Relaxed structures from a DFT study of these cases, among others:
- the reaction HF(g) → HF(surface, split or whole) on initially bare bixbyite Y2O3(111), after adsorbing 0.5 HF per nm²
- the reaction HF(g) → HF(surface, split or whole) on initially bare bixbyite Y2O3(111), after adsorbing 1.5 HF per nm²
- the removal of one surface atom as H2O(g) on initially bare bixbyite Y2O3(111), after adsorbing 1.5 HF per nm²
- the reaction HF(g) → HF(surface, split or whole) on initially bare bixbyite Y2O3(111), after adsorbing 3.1 HF per nm²
- the removal of one surface atom as YF3(g) on initially bare bixbyite Y2O3(111), after adsorbing 3.1 HF per nm²
- the removal of one surface atom as H2O(g) on initially bare bixbyite Y2O3(111), after adsorbing 3.1 HF per nm²
- the reaction HF(g) → HF(surface, split or whole) on initially bare bixbyite Y2O3(111), after adsorbing 4.6 HF per nm²
- the removal of one surface atom as YF3(g) on initially bare bixbyite Y2O3(111), after adsorbing 4.6 HF per nm²

They can include metastable forms and reference structures, such as a clean host or a free molecule. Learned potentials proposed many of the starting structures, and made any amorphous part.

The surface at one coverage (FHO72Y48), relaxed in r2SCAN+rVV10 with the first 40 atoms held:
122
Lattice="14.9658 0 0 -7.4829 12.9608 0 0 0 28" pbc="T T F"
O -0.028 6.558 2
O -1.793 9.699 2
O 1.81 9.658 2.001
O 3.585 6.307 2.317
O -3.818 6.697 2.315
O 0.222 12.912 2.317
O 9.199 3.11 2.449
O 10.955 0.029 2.457
O 5.573 3.434 2.451
O 2.027 3.454 2.459
O 7.665 6.412 2.45
O 9.457 9.473 2.458
Y -0.003 8.639 2.75
Y 7.278 2.026 2.811
Y 9.565 5.29 2.811
Y 5.596 5.64 2.811
Y -1.866 5.791 2.893
Y 3.394 8.45 2.894
Y -1.538 11.675 2.894
Y 11.103 2.109 3.04
Y 3.754 2.286 3.041
Y 1.62 5.534 3.039
Y 7.582 8.562 3.041
Y -3.504 8.785 3.039
Y 1.873 11.597 3.039
Y 0.318 2.337 3.259
Y -5.621 11.512 3.259
Y 5.294 12.068 3.259
O 1.976 0.774 3.368
O 13.301 1.325 3.368
O 7.161 10.857 3.368
O 5.379 0.816 3.641
O 11.563 4.25 3.64
O 5.496 7.889 3.642
O -0.355 4.382 3.806
O 3.86 10.463 3.805
O -3.515 11.071 3.805
O -1.696 7.598 4.076
O 1.743 7.694 4.076
O -0.058 10.624 4.076
O 7.559 2.268 4.975
O 5.671 5.268 4.97
O 9.205 5.374 4.967
O 10.994 1.9 5.216
O 3.627 2.487 5.208
O 7.809 8.582 5.208
O -4.048 8.663 5.345
O 0.288 2.103 5.439
O 2.012 5.12 5.353
O -5.804 11.667 5.433
O 2.028 12.119 5.378
O 5.52 12.148 5.454
Y 2.135 0.881 5.805
Y 5.593 1.345 5.797
Y 13.122 1.413 5.818
Y 11.015 4.187 5.836
Y 5.848 7.457 5.807
Y 7.203 10.664 5.888
Y -0.002 4.318 6.01
Y 7.478 4.312 6.005
Y -3.747 10.793 6.008
Y 3.738 10.794 6.03
Y 9.112 1.172 6.231
Y 3.95 4.478 6.22
Y 1.828 7.224 6.196
Y 9.382 7.281 6.173
Y -2.135 7.756 6.21
Y 0.269 10.909 6.228
O -0.273 6.503 6.563
O 1.962 9.441 6.611
O 4.049 0.012 6.661
O -2.012 3.499 6.685
O 5.473 9.469 6.719
O -1.736 9.969 6.652
O 7.138 0.058 6.83
O 3.966 6.739 6.819
O 11.322 6.186 6.854
O 7.377 6.328 7.025
O 5.749 3.231 7.052
O 9.277 3.363 7.056
O 13.2 0.93 7.955
O 1.684 0.998 7.958
O 7.649 10.945 8.044
O 0.333 4.235 8.229
O -4.057 10.651 8.206
O 3.618 11.126 8.246
O 9.465 7.819 8.265
O 9.461 0.741 8.399
O 3.382 4.375 8.388
O -1.878 7.845 8.528
O 1.67 7.302 8.666
O 0.271 10.707 8.719
Y -0.322 6.298 8.752
Y 2.168 9.525 8.789
Y -2.008 10.03 8.877
Y -3.924 12.864 8.886
Y 7.385 0.047 8.998
Y -1.664 3.144 8.996
Y 3.848 6.524 8.99
Y 5.641 9.973 9.021
Y 11.538 0.182 9.15
Y 1.838 2.84 9.124
Y -3.754 6.572 9.103
Y 14.886 0.012 9.172
Y 9.367 3.039 9.223
Y 5.396 3.343 9.216
Y 7.671 6.583 9.192
Y 9.149 9.732 9.251
O 7.297 2.226 9.576
O -2.071 5.229 9.56
O 9.404 5.255 9.58
O 5.75 5.507 9.577
O 4.017 8.602 9.577
O -2.008 12.144 9.564
O 3.792 1.935 9.714
O 11.365 2.326 9.719
O 7.285 8.655 9.778
O 0.002 2.05 10.009
O 5.678 11.944 10.028
F -3.865 8.738 10.243
O -5.666 11.945 10.257
H -5.586 12.123 11.198

The surface at one coverage (F3H3O72Y48), relaxed in r2SCAN+rVV10 with the first 40 atoms held:
126
Lattice="14.9658 0 0 -7.4829 12.9608 0 0 0 28" pbc="T T F"
O -0.028 6.558 2
O -1.793 9.699 2
O 1.81 9.658 2.001
O 3.585 6.307 2.317
O -3.818 6.697 2.315
O 0.222 12.912 2.317
O 9.199 3.11 2.449
O 10.955 0.029 2.457
O 5.573 3.434 2.451
O 2.027 3.454 2.459
O 7.665 6.412 2.45
O 9.457 9.473 2.458
Y -0.003 8.639 2.75
Y 7.278 2.026 2.811
Y 9.565 5.29 2.811
Y 5.596 5.64 2.811
Y -1.866 5.791 2.893
Y 3.394 8.45 2.894
Y -1.538 11.675 2.894
Y 11.103 2.109 3.04
Y 3.754 2.286 3.041
Y 1.62 5.534 3.039
Y 7.582 8.562 3.041
Y -3.504 8.785 3.039
Y 1.873 11.597 3.039
Y 0.318 2.337 3.259
Y -5.621 11.512 3.259
Y 5.294 12.068 3.259
O 1.976 0.774 3.368
O 13.301 1.325 3.368
O 7.161 10.857 3.368
O 5.379 0.816 3.641
O 11.563 4.25 3.64
O 5.496 7.889 3.642
O -0.355 4.382 3.806
O 3.86 10.463 3.805
O -3.515 11.071 3.805
O -1.696 7.598 4.076
O 1.743 7.694 4.076
O -0.058 10.624 4.076
O 7.544 2.283 4.953
O 5.684 5.281 4.954
O 9.211 5.393 4.953
O 11.007 1.906 5.202
O 3.627 2.47 5.202
O 7.805 8.58 5.202
O 0.26 2.084 5.449
O 1.992 5.124 5.357
O -4.046 8.668 5.357
O -5.812 11.688 5.449
O 2.043 12.125 5.358
O 5.542 12.145 5.449
Y 2.133 0.916 5.842
Y 5.616 1.323 5.815
Y 13.1 1.39 5.842
Y 11.005 4.203 5.815
Y 5.817 7.431 5.816
Y 7.206 10.651 5.842
Y 0.003 4.312 6.018
Y 7.48 4.319 5.982
Y -3.754 10.797 6.018
Y 3.741 10.808 6.018
Y 9.098 1.19 6.164
Y 3.96 4.482 6.164
Y 1.832 7.259 6.23
Y 9.38 7.285 6.164
Y -2.116 7.739 6.229
Y 0.274 10.918 6.23
O -0.272 6.463 6.624
O 2.016 9.494 6.624
O -1.753 9.959 6.624
O 4.028 0.034 6.702
O 12.916 3.472 6.702
O 5.495 9.451 6.703
O 7.179 0.055 6.857
O 11.322 6.19 6.857
O 3.937 6.711 6.858
O 5.792 3.219 7.018
O 9.276 3.407 7.018
O 7.371 6.33 7.018
O 13.182 0.88 8.047
O 1.65 1.099 8.046
O 7.607 10.977 8.047
O 9.539 0.856 8.248
O 0.256 4.119 8.243
O 3.45 4.267 8.247
O 9.449 7.833 8.248
O -4.048 10.675 8.241
O 3.782 11.124 8.243
O 1.621 7.432 8.581
O -1.86 7.835 8.581
O 0.229 10.648 8.581
Y -0.258 6.253 8.833
Y 2.191 9.611 8.834
Y -1.943 10.052 8.833
Y -1.772 3.162 8.925
Y 5.625 9.846 8.926
Y -3.863 12.909 8.925
Y 7.479 12.959 8.992
Y 3.651 6.405 9.104
Y -3.764 6.591 9.103
Y 0.103 12.919 9.103
Y 9.356 3.067 9.182
Y 5.458 3.319 9.182
Y 7.625 6.569 9.182
Y 11.301 0.15 9.265
Y 1.959 3.092 9.265
Y 9.178 9.713 9.264
O -2.102 5.201 9.546
O 4.023 8.54 9.546
O -1.932 12.175 9.545
O 7.358 2.199 9.563
O 9.376 5.273 9.562
O 5.705 5.483 9.564
O 3.813 1.978 9.776
O 11.339 2.314 9.777
O 7.286 8.664 9.777
O -0.044 2.032 10.257
F 1.975 5.165 10.31
F -3.996 8.666 10.308
O 5.74 11.907 10.256
O -5.705 11.977 10.257
F 2.016 12.086 10.309
H -0.245 2.041 11.196
H 5.837 11.728 11.195
H -5.595 12.147 11.196

The surface at one coverage (F6H6O72Y48), relaxed in r2SCAN+rVV10 with the first 40 atoms held:
132
Lattice="14.9658 0 0 -7.4829 12.9608 0 0 0 28" pbc="T T F"
O -0.028 6.558 2
O -1.793 9.699 2
O 1.81 9.658 2.001
O 3.585 6.307 2.317
O -3.818 6.697 2.315
O 0.222 12.912 2.317
O 9.199 3.11 2.449
O 10.955 0.029 2.457
O 5.573 3.434 2.451
O 2.027 3.454 2.459
O 7.665 6.412 2.45
O 9.457 9.473 2.458
Y -0.003 8.639 2.75
Y 7.278 2.026 2.811
Y 9.565 5.29 2.811
Y 5.596 5.64 2.811
Y -1.866 5.791 2.893
Y 3.394 8.45 2.894
Y -1.538 11.675 2.894
Y 11.103 2.109 3.04
Y 3.754 2.286 3.041
Y 1.62 5.534 3.039
Y 7.582 8.562 3.041
Y -3.504 8.785 3.039
Y 1.873 11.597 3.039
Y 0.318 2.337 3.259
Y -5.621 11.512 3.259
Y 5.294 12.068 3.259
O 1.976 0.774 3.368
O 13.301 1.325 3.368
O 7.161 10.857 3.368
O 5.379 0.816 3.641
O 11.563 4.25 3.64
O 5.496 7.889 3.642
O -0.355 4.382 3.806
O 3.86 10.463 3.805
O -3.515 11.071 3.805
O -1.696 7.598 4.076
O 1.743 7.694 4.076
O -0.058 10.624 4.076
O 7.536 2.262 4.942
O 5.639 5.273 4.945
O 9.203 5.374 4.952
O 11.025 1.911 5.226
O 3.626 2.431 5.214
O 7.774 8.604 5.212
O -4.056 8.666 5.34
O 0.362 2.234 5.42
O 2.015 5.148 5.359
O -5.73 11.577 5.429
O 2.039 12.123 5.377
O 5.399 12.114 5.43
Y 5.604 1.302 5.797
Y 5.814 7.435 5.806
Y 2.072 0.868 5.882
Y 13.182 1.361 5.855
Y 11.022 4.17 5.892
Y 7.462 4.314 5.923
Y 7.206 10.746 5.875
Y 0.007 4.378 6.011
Y -3.724 10.754 6.019
Y 3.702 10.78 6.024
Y 9.348 7.289 6.114
Y 9.115 1.211 6.167
Y 3.945 4.427 6.152
Y 1.866 7.261 6.214
Y -2.147 7.73 6.215
Y 0.268 10.95 6.213
F -0.014 0.043 6.644
O -1.927 3.453 6.636
O -0.236 6.581 6.67
O 5.468 9.45 6.727
O 1.953 9.476 6.676
O -1.707 9.917 6.677
O -3.435 12.929 6.711
O 11.272 6.22 6.782
O 7.197 0.109 6.87
O 3.977 6.654 6.907
O 5.789 3.207 7.014
O 9.163 3.391 7.001
O 7.333 6.307 7.002
O 12.93 0.991 8.134
O 1.891 1.155 8.143
O 7.589 10.825 8.124
O 9.382 7.768 8.232
O 9.611 0.95 8.299
O 3.448 4.118 8.279
O 0.189 4.314 8.331
O -3.998 10.582 8.328
F 11.283 4.159 8.44
O 3.71 10.992 8.359
O 1.769 7.347 8.534
O -2.076 7.74 8.53
O 0.286 10.807 8.488
Y -0.012 0.113 8.896
Y -1.701 3.145 8.907
Y -0.236 6.536 8.9
Y 1.984 9.551 8.905
Y 5.702 9.892 8.886
Y -1.766 9.967 8.898
Y -3.869 12.738 8.881
Y 11.049 6.491 9.031
Y 7.587 0.011 9.094
Y 5.488 3.338 9.138
Y 3.612 6.209 9.071
Y 9.344 3.128 9.155
Y 7.558 6.561 9.172
Y 11.268 0.02 9.291
Y 1.741 3.082 9.326
Y 9.156 9.641 9.305
O 7.346 2.248 9.573
O 5.664 5.439 9.589
O -1.907 12.165 9.58
O 9.201 5.274 9.706
O 7.196 8.616 9.845
O 4.018 8.467 9.876
O -0.091 2.033 9.959
F -0.016 8.662 10.02
O 3.857 1.931 10.116
O -1.927 5.3 10.082
O 5.758 11.892 10.2
O -5.746 11.952 10.208
O 11.286 2.181 10.3
F 2.131 5.092 10.427
F -4.27 8.363 10.435
F 1.928 12.153 10.374
H 4.369 8.381 10.77
H 4.152 1.668 10.995
H -1.892 5.291 11.042
H 6 11.804 11.125
H -5.715 12.19 11.139
H 11.402 2.343 11.239

The surface at one coverage (F9H9O72Y48), relaxed in r2SCAN+rVV10 with the first 40 atoms held:
138
Lattice="14.9658 0 0 -7.4829 12.9608 0 0 0 28" pbc="T T F"
O -0.028 6.558 2
O -1.793 9.699 2
O 1.81 9.658 2.001
O 3.585 6.307 2.317
O -3.818 6.697 2.315
O 0.222 12.912 2.317
O 9.199 3.11 2.449
O 10.955 0.029 2.457
O 5.573 3.434 2.451
O 2.027 3.454 2.459
O 7.665 6.412 2.45
O 9.457 9.473 2.458
Y -0.003 8.639 2.75
Y 7.278 2.026 2.811
Y 9.565 5.29 2.811
Y 5.596 5.64 2.811
Y -1.866 5.791 2.893
Y 3.394 8.45 2.894
Y -1.538 11.675 2.894
Y 11.103 2.109 3.04
Y 3.754 2.286 3.041
Y 1.62 5.534 3.039
Y 7.582 8.562 3.041
Y -3.504 8.785 3.039
Y 1.873 11.597 3.039
Y 0.318 2.337 3.259
Y -5.621 11.512 3.259
Y 5.294 12.068 3.259
O 1.976 0.774 3.368
O 13.301 1.325 3.368
O 7.161 10.857 3.368
O 5.379 0.816 3.641
O 11.563 4.25 3.64
O 5.496 7.889 3.642
O -0.355 4.382 3.806
O 3.86 10.463 3.805
O -3.515 11.071 3.805
O -1.696 7.598 4.076
O 1.743 7.694 4.076
O -0.058 10.624 4.076
O 7.546 2.274 4.984
O 5.676 5.289 4.988
O 9.219 5.393 4.983
O 11.05 1.895 5.207
O 3.598 2.436 5.213
O 7.796 8.623 5.21
O 2.004 5.14 5.349
O 0.332 2.208 5.428
O -4.039 8.655 5.352
O -5.736 11.576 5.427
O 2.026 12.121 5.351
O 5.402 12.138 5.426
Y 5.596 1.309 5.825
Y 11.042 4.179 5.838
Y 5.817 7.472 5.839
Y 2.062 0.862 5.874
Y 13.179 1.36 5.864
Y 7.198 10.741 5.881
Y 0.011 4.374 5.999
Y -3.715 10.76 5.998
Y 3.687 10.784 6.003
Y 9.132 1.195 6.146
Y 3.951 4.452 6.149
Y 9.358 7.298 6.129
Y 7.483 4.317 6.173
Y 1.861 7.289 6.19
Y -2.103 7.702 6.192
Y 0.233 10.927 6.191
O -1.953 3.491 6.661
O -0.192 6.559 6.677
O 1.892 9.515 6.675
O 5.444 9.527 6.68
O -1.736 9.854 6.695
O -3.462 12.902 6.657
F 14.953 0.002 6.762
O 7.236 0.061 6.83
O 11.291 6.233 6.828
O 3.921 6.662 6.842
O 5.692 3.213 6.959
O 9.334 3.32 6.96
O 7.418 6.424 6.961
O 12.87 1.063 8.116
O 1.987 1.221 8.137
O 7.646 10.622 8.142
O 0.204 4.284 8.282
O -3.929 10.69 8.321
O 3.657 10.987 8.288
O 9.452 0.98 8.394
O 3.6 4.271 8.403
O 9.386 7.689 8.388
O 1.826 7.449 8.503
O -1.949 7.652 8.503
O 0.105 10.811 8.504
F 5.582 1.118 8.595
F 11.207 4.264 8.607
O 7.484 4.312 8.689
F 5.662 7.573 8.653
Y -3.836 12.909 8.844
Y -1.712 3.149 8.896
Y -0.07 6.46 8.93
Y 1.916 9.661 8.93
Y -1.849 9.789 8.938
Y 5.607 9.916 8.909
Y 14.836 0.051 9.004
Y 3.655 6.429 9.035
Y -3.73 6.545 9.027
Y 0.092 12.911 9.031
Y 9.313 3.138 9.113
Y 5.553 3.329 9.098
Y 7.574 6.469 9.103
Y 1.76 3.114 9.305
Y 9.299 9.737 9.267
Y 3.866 12.923 9.317
O -0.079 2.049 9.931
O 5.721 11.873 9.938
O -1.838 5.319 10.113
F 5.487 5.433 10.149
F -0.015 8.641 10.066
O 3.786 8.715 10.121
O -1.965 11.894 10.118
F 1.86 5.338 10.249
O -5.67 11.987 10.176
O 7.487 2.019 10.287
O 3.714 2.064 10.3
O 11.273 2.162 10.308
O 9.46 5.484 10.285
F -3.797 8.654 10.252
O 7.479 8.658 10.33
F 1.904 11.905 10.259
H -1.765 5.252 11.068
H 3.798 8.799 11.078
H -2.015 11.881 11.076
H -5.721 12.237 11.103
H 3.822 1.921 11.244
H 7.515 1.965 11.246
H 11.447 2.301 11.242
H 9.494 5.544 11.242
H 7.252 8.698 11.261

The surface at one coverage (F12H12O72Y48), relaxed in r2SCAN+rVV10 with the first 40 atoms held:
144
Lattice="14.9658 0 0 -7.4829 12.9608 0 0 0 28" pbc="T T F"
O -0.028 6.558 2
O -1.793 9.699 2
O 1.81 9.658 2.001
O 3.585 6.307 2.317
O -3.818 6.697 2.315
O 0.222 12.912 2.317
O 9.199 3.11 2.449
O 10.955 0.029 2.457
O 5.573 3.434 2.451
O 2.027 3.454 2.459
O 7.665 6.412 2.45
O 9.457 9.473 2.458
Y -0.003 8.639 2.75
Y 7.278 2.026 2.811
Y 9.565 5.29 2.811
Y 5.596 5.64 2.811
Y -1.866 5.791 2.893
Y 3.394 8.45 2.894
Y -1.538 11.675 2.894
Y 11.103 2.109 3.04
Y 3.754 2.286 3.041
Y 1.62 5.534 3.039
Y 7.582 8.562 3.041
Y -3.504 8.785 3.039
Y 1.873 11.597 3.039
Y 0.318 2.337 3.259
Y -5.621 11.512 3.259
Y 5.294 12.068 3.259
O 1.976 0.774 3.368
O 13.301 1.325 3.368
O 7.161 10.857 3.368
O 5.379 0.816 3.641
O 11.563 4.25 3.64
O 5.496 7.889 3.642
O -0.355 4.382 3.806
O 3.86 10.463 3.805
O -3.515 11.071 3.805
O -1.696 7.598 4.076
O 1.743 7.694 4.076
O -0.058 10.624 4.076
O 7.546 2.269 4.984
O 5.641 5.27 5.004
O 9.22 5.387 4.98
O 11.043 1.887 5.212
O 3.669 2.42 5.171
O 7.791 8.624 5.205
O 2.033 5.212 5.288
O 0.255 2.14 5.383
O -4.033 8.675 5.355
O -5.734 11.589 5.436
O 2.013 12.124 5.369
O 5.386 12.126 5.424
Y 5.589 1.321 5.81
Y 11.049 4.183 5.832
Y 5.798 7.433 5.831
Y 7.195 10.734 5.836
Y 2.062 0.939 5.916
Y 13.169 1.343 5.858
Y 0.118 4.301 6.043
Y -3.717 10.784 5.995
Y 3.682 10.793 6.01
Y 9.366 7.303 6.104
Y 9.121 1.203 6.157
Y 7.476 4.318 6.16
Y 3.902 4.398 6.224
Y 1.862 7.282 6.196
Y -2.082 7.699 6.184
Y 0.224 10.939 6.199
O -1.946 3.459 6.674
O -0.171 6.508 6.711
O 1.901 9.533 6.705
O 5.437 9.509 6.663
O -1.739 9.861 6.686
O -3.477 12.947 6.727
F 7.443 12.931 6.697
O 11.299 6.255 6.797
O 7.202 0.089 6.886
O 9.337 3.306 6.948
O 7.421 6.434 6.941
O 3.908 6.614 6.898
F 2.005 3.216 6.981
O 5.708 3.193 6.996
O 12.977 1.006 8.224
O 7.6 10.676 8.158
O 1.823 0.999 8.26
O -3.946 10.675 8.319
O 3.74 11.006 8.344
O 9.469 0.961 8.413
O 0.074 4.255 8.431
O 9.386 7.715 8.355
F 11.203 4.314 8.497
O 1.828 7.447 8.538
O -1.938 7.659 8.495
O 0.086 10.808 8.485
O 3.746 4.277 8.642
F 5.665 7.583 8.598
O 7.557 4.368 8.654
F 5.466 1.179 8.873
Y -1.825 3.183 8.878
Y 1.904 9.678 8.947
Y -1.845 9.786 8.932
Y 5.596 9.823 8.858
Y -3.876 12.847 8.909
Y 7.446 12.898 8.898
Y -0.085 6.457 8.966
Y -3.729 6.569 9.006
Y 9.355 3.157 9.114
Y 3.673 6.454 9.088
Y 7.602 6.5 9.094
Y 0.066 12.91 9.062
Y 1.837 3.16 9.159
Y 5.731 3.4 9.159
Y 9.3 9.72 9.272
Y 11.259 0.015 9.403
O -1.921 5.366 10.128
F -0.018 8.658 10.074
O 3.816 8.708 10.132
O -1.976 11.835 10.142
O -0.078 2.011 10.162
O 7.625 2.034 10.246
O 11.305 2.402 10.216
F 1.854 5.308 10.247
F 5.644 5.574 10.201
F -3.819 8.648 10.244
O 5.91 11.712 10.151
F 1.826 11.819 10.187
O -5.689 11.874 10.24
O 9.485 5.518 10.259
O 7.464 8.646 10.295
F 3.229 1.775 10.434
H 5.524 12.008 10.993
H -0.256 1.927 11.103
H 11.413 1.969 11.075
H -1.971 5.254 11.08
H 3.818 8.87 11.079
H -2.012 11.844 11.102
H 7.338 2.111 11.16
H 9.557 5.519 11.216
H 7.219 8.7 11.221
H -5.711 12.154 11.158
H 4.313 2.488 11.335
F 11.657 0.111 11.514
O 5.134 3.008 11.541
H 4.849 3.847 11.915

The surface at one coverage (F18H18O72Y48), relaxed in r2SCAN+rVV10 with the first 40 atoms held:
156
Lattice="14.9658 0 0 -7.4829 12.9608 0 0 0 28" pbc="T T F"
O -0.028 6.558 2
O -1.793 9.699 2
O 1.81 9.658 2.001
O 3.585 6.307 2.317
O -3.818 6.697 2.315
O 0.222 12.912 2.317
O 9.199 3.11 2.449
O 10.955 0.029 2.457
O 5.573 3.434 2.451
O 2.027 3.454 2.459
O 7.665 6.412 2.45
O 9.457 9.473 2.458
Y -0.003 8.639 2.75
Y 7.278 2.026 2.811
Y 9.565 5.29 2.811
Y 5.596 5.64 2.811
Y -1.866 5.791 2.893
Y 3.394 8.45 2.894
Y -1.538 11.675 2.894
Y 11.103 2.109 3.04
Y 3.754 2.286 3.041
Y 1.62 5.534 3.039
Y 7.582 8.562 3.041
Y -3.504 8.785 3.039
Y 1.873 11.597 3.039
Y 0.318 2.337 3.259
Y -5.621 11.512 3.259
Y 5.294 12.068 3.259
O 1.976 0.774 3.368
O 13.301 1.325 3.368
O 7.161 10.857 3.368
O 5.379 0.816 3.641
O 11.563 4.25 3.64
O 5.496 7.889 3.642
O -0.355 4.382 3.806
O 3.86 10.463 3.805
O -3.515 11.071 3.805
O -1.696 7.598 4.076
O 1.743 7.694 4.076
O -0.058 10.624 4.076
O 7.562 2.234 4.996
O 5.705 5.256 4.983
O 9.236 5.395 5.005
O 10.984 1.968 5.178
O 3.593 2.453 5.208
O 7.83 8.575 5.217
O 1.931 12.091 5.306
O 0.334 2.211 5.435
O 2.004 5.125 5.37
O -3.997 8.686 5.389
O -5.707 11.595 5.398
O 5.527 12.096 5.362
Y 5.56 1.393 5.756
Y 7.217 10.724 5.824
Y 2.05 0.87 5.876
Y 13.12 1.312 5.902
Y 11.021 4.167 5.86
Y 5.872 7.431 5.858
Y -3.652 10.797 5.95
Y -0.011 4.363 6
Y 3.731 10.894 6.026
Y 7.514 4.277 6.082
Y 3.965 4.452 6.168
Y 1.892 7.277 6.183
Y 9.395 7.309 6.211
Y 0.306 10.844 6.196
Y 9.197 1.126 6.266
Y -2.085 7.764 6.267
O 5.486 9.503 6.628
O 4.05 0.006 6.736
O -1.972 3.449 6.658
O -0.194 6.565 6.707
O 2.013 9.508 6.66
F -7.441 12.95 6.689
O -0.407 12.957 6.683
O 3.961 6.629 6.827
F 11.237 0.102 6.911
O 11.342 6.258 6.854
O -1.73 9.955 6.876
O 5.721 3.223 7.036
O 7.479 6.318 7.039
O 9.277 3.273 7.05
H -0.893 12.744 7.499
H -5.769 10.896 7.698
O -4.81 10.787 7.934
O 13.182 1.075 8.228
O 1.897 1.181 8.225
O 7.571 10.754 8.162
O 0.172 4.222 8.31
O 3.548 4.226 8.408
O 1.856 7.451 8.446
O 3.861 10.866 8.368
O 9.425 0.853 8.547
F 11.231 4.185 8.521
O 9.417 7.721 8.48
O 0.443 10.942 8.527
F 5.754 7.57 8.567
O -1.917 7.757 8.635
F 7.517 4.309 8.824
Y 5.708 9.79 8.826
Y 0.027 0.002 8.918
Y -1.744 3.179 8.895
Y 2.101 9.623 8.929
Y -3.932 12.77 8.886
Y 3.663 6.42 9.019
Y -0.036 6.47 8.951
F -1.737 12.348 8.961
F 7.028 1.758 9.106
Y -3.679 6.487 9.091
Y 3.898 12.948 9.119
Y 9.37 2.983 9.231
Y 5.492 3.344 9.228
Y 7.662 6.535 9.233
Y -1.414 9.896 9.186
Y 1.808 3.199 9.337
Y -5.495 9.613 9.723
Y 0.409 12.796 9.905
F 3.903 8.583 9.969
F -3.386 10.637 10.018
O 4.251 1.628 10.107
O -1.81 5.287 10.105
O 9.585 5.264 10.149
O 5.37 5.44 10.116
F 0.214 8.591 10.055
O -0.132 2.026 10.188
O 11.443 2.143 10.181
F 1.797 5.439 10.156
F 7.431 8.721 10.167
O 5.798 11.848 10.16
O -5.766 12.021 10.234
F 2.348 11.802 10.458
F -4.077 8.094 10.624
H 3.611 1.937 10.796
F 8.778 1.734 11.045
H 9.268 5.453 11.041
H 5.785 5.636 10.966
F -0.628 11.035 10.982
H 0.172 2.073 11.101
H 11.285 2.142 11.129
H -1.819 5.268 11.066
H 5.886 11.766 11.113
H 5.496 0.917 11.181
H -5.688 12.104 11.189
F 2.271 2.689 11.352
O 6.688 3.358 11.398
H 7.363 2.665 11.548
F 7.469 6.114 11.496
O 6.267 0.482 11.611
H 7.071 4.206 11.676
H -1.47 12.52 11.773
O -5.614 9.822 12.117
H -4.74 9.533 12.405
H 7.666 7.276 12.593
H 8.725 9.172 12.552
O 7.86 7.998 13.24
H 7.018 8.223 13.642
